## amorphous Hf58Al42 oxynitride with 7% N
r²SCAN+rVV10 results
remark: a learned potential made the glass
optical dielectric constant: 4.02
zero-frequency dielectric constant: 16.6

## 60.7HfO2·27SiO2·12.4Ta2O5 glass
r²SCAN+rVV10 results
remark: a learned potential made the glass
mass density: 7.087 g/cm3
Young's modulus of elasticity: 107.505 GPa
⟨CN_cation⟩: 5.562
average bond length d_avg: 1.982 angstrom
ΔE_f: -3.346 eV/atom

## 68.4HfO2·17.8Ta2O5·13.8Al2O3 glass
r²SCAN+rVV10 results
remark: a learned potential made the glass
mass density: 7.985 g/cm3
Young's modulus of elasticity: 132.417 GPa
⟨CN_cation⟩: 5.874
average bond length d_avg: 2.023 angstrom
ΔE_f: -3.410 eV/atom

## Ta28.57O71.43 glass, Nb_Ta center, mean over sites
DFT-HSE06 results
remark: this method missed its lab check; a learned potential made the glass; often inside a band
E_t − E_V, vertical transition 0 → -1: 4.97 eV
vertical (Franck–Condon) 0 → -1 transition level below the CBM: -0.08 eV

## 78HfO2·22Lu2O3 glass
r²SCAN+rVV10 results
remark: a learned potential made the glass
vibrational specific heat (harmonic, T = 500 K): 0.308 J/g·K
vibrational specific heat (harmonic, T = 600 K): 0.317 J/g·K

## Al25Hf12.5O62.5 glass, Cd_Hf center
DFT-HSE06 results
remark: this method missed its lab check; a learned potential made the glass; only 3 of 6 sites gave a value
1σ site-to-site variation in the vertical trap level above E_V, charge state change -2 to -1: 0.16 eV

## a-Al<sub>0.62</sub>Ba<sub>0.38</sub>O<sub>x</sub>N<sub>y</sub> (N/(N+O) = 0.35)
r²SCAN with HSE06's shift results
remark: a learned potential made the glass
calculated Tauc optical gap: 3.591 eV
n (λ = 633 nm): 1.920

## Hf33.33O66.67 glass, C_Hf center, mean over sites, Fermi level at the valence band's top, against graphite and hcp Hf
DFT-r2SCAN results
remark: the same calculation in HSE06 failed its lab check; a learned potential made the glass
E_f (q = +1): 8.19 eV
E_f (q = 0): 8.60 eV
E_f (q = -1): 12.28 eV
E_f (q = -2): 14.57 eV